Simulation summary

## Si(001)-(2×1):H at an in-plane strain of −3.0%, reaction H* + H* → H2(g) (recombinative desorption) at the two atoms of one dimer (Si-H and Si-H), in-plane supercell area 2.22 nm²
transition-state theory on RPBE//r2SCAN+rVV10 results
remark: r2SCAN+rVV10 missed its lab check on barriers
log10 of the rate constant of crossing the barrier in s⁻¹ (400 °C): -5.0
log10 of the rate constant of crossing the barrier in s⁻¹ (600 °C): -0.8
log10 of the rate constant of crossing the barrier in s⁻¹ (800 °C): 1.9
log10 of the rate constant of crossing the barrier in s⁻¹ (1000 °C): 3.7

## α-cristobalite SiO2(101) with 4.9 single silanols per nm², etch step (*O)3SiF + HCl(g) + H2O(g) → (*O)2SiClF + *OH + H2O(g) (HCl breaking the Si-O back bond, with H2O as the proton's relay), 1.63 nm² cell
transition-state theory on HSE06-D3(BJ)//r2SCAN+rVV10 with a ωB97M-V cluster correction results
remark: r2SCAN+rVV10 missed its lab check on barriers; a lower adsorbed state, with the proton already passed, may exist; the products lie above the transition state
log10 of the rate constant of crossing the barrier in s⁻¹ (from the adsorbed state, 25 °C): -14.4
log10 of the rate constant of crossing the barrier in s⁻¹ (from the adsorbed state, 250 °C): -2.7
log10 of the rate constant of crossing the barrier in s⁻¹ (from the adsorbed state, 600 °C): 3.6